Simulation summary

We ran PET-MAD-S 1.6 (machine-learned potential) on tetragonal ordered Sc0.5Ga0.25Al0.25N in P4mm, #99 and found that its E − E(P4/mmm ordering) is -63.84 meV atom⁻¹.